First-principles data

1. B32 LiZn, single-crystalline, (001) top surface, I ∥ [110], specularity parameter p = 0 at all surfaces: r2SCAN + a Boltzmann size-effect model (remark: not checked against measurements; its bulk resistivity comes from a calculation that missed its lab check) film resistivity ρ at t = 5 nm, T = 295 K 15.8 uOhm cm, film resistivity ρ at t = 10 nm, T = 295 K 11.7 uOhm cm, film resistivity ρ at t = 20 nm, T = 295 K 9.40 uOhm cm